Simulation summary

- TbZrSb (#139): r2SCAN formation energy -0.94 eV atom⁻¹
- SnGe2Te3 (#156): r2SCAN+rVV10 formation energy -0.11 eV atom⁻¹
- LiOs2Be7Si2 (#156): r2SCAN formation energy -0.32 eV atom⁻¹
- Li2PtH6 (Fm-3m): r2SCAN+rVV10 formation energy -0.42 eV atom⁻¹
- CsHfF5 (#123): r2SCAN formation energy -3.80 eV atom⁻¹
- AgBr2 (#12): r2SCAN+D4 formation energy -0.31 eV atom⁻¹
- CsLiWO4 (#9): r2SCAN formation energy -2.42 eV atom⁻¹
- CdI3 (#59): r2SCAN+D4 formation energy -0.48 eV atom⁻¹
- Ba3P6O6N8 (P-3): HSE06 formation energy -1.69 eV atom⁻¹
- InMoS2 (P-6m2): vdW-DF3-opt2 formation energy -0.68 eV atom⁻¹
- MgGa2Ge2O8 (#64): r2SCAN formation energy -2.09 eV atom⁻¹
- marcasite-type RuAs2: r2SCAN formation energy -0.45 eV atom⁻¹
- CaCu5-type SrPt5: r2SCAN formation energy -0.60 eV atom⁻¹
- BaCu2O2 (#12): r2SCAN formation energy -1.46 eV atom⁻¹
- PaPtP (P63/mmc): PBE formation energy -1.11 eV atom⁻¹
- MoTcCH (#156): r2SCAN formation energy 0.17 eV atom⁻¹